Calculated properties

1. TaPt2Ni (No. 119): HISS+SOC volume 14 Å³/atom
2. Cu2AlBS4 (No. 39): DSH median energy of the optical transitions 7.448 eV